With DFT (LDA), we obtain for trigonal GaSiO₃ (P-31m) a mean electron effective mass of 0.40 m_e.
With PBEsol+U, we obtain for trigonal BaYO₆I (P312) a mean electron effective mass of 0.60 m_e.